Simulation summary

Q: What does r²SCAN+rVV10 give for Ta2WNbMo2C3N3 [Cm] (remark: doubtful: it includes the strain energy of another functional's geometry)?
A: The ΔH_mix relative to Ta2WNb3C3N3 (P31m) and Ta2WMo3C3N3 (P31m) is -17.05 meV atom⁻¹.